Crystal & Symmetry & expt. & Functional & Remark & Result \\
\hline
C10N2SeF6 & P21 & - & G0W0 with the Bethe-Salpeter equation (from r2SCAN) & estimated for the indirect exciton, with the direct one at 2.99 eV & calculated optical gap by G0W0 and the Bethe-Salpeter equation 2.71 eV \\
V2O5 & Pnma & V2O5 (orthorhombic, Pmmn): optical gap 2.2 eV (single crystal, optical absorption edge) & G0W0 with the Bethe-Salpeter equation (from r2SCAN) & estimated for the indirect exciton, with the direct one at 2.63 eV & calculated optical gap by G0W0 and the Bethe-Salpeter equation 2.48 eV \\
C6H2O2N4Se9S2 & C2 & - & G0W0 with the Wannier-Mott model (from r2SCAN) & with the binding by the Wannier-Mott model & calculated optical gap by G0W0 and the Bethe-Salpeter equation 2.17 eV; energy of the lowest direct exciton by G0W0 and the Bethe-Salpeter equation 2.27 eV \\
AlVO4 & P3121 & - & G0W0 with the Bethe-Salpeter equation (from r2SCAN) & - & calculated optical gap by G0W0 and the Bethe-Salpeter equation 3.84 eV; energy of the lowest direct exciton by G0W0 and the Bethe-Salpeter equation 3.84 eV; calculated binding energy of the exciton that the optical gap counts 2.65 eV \\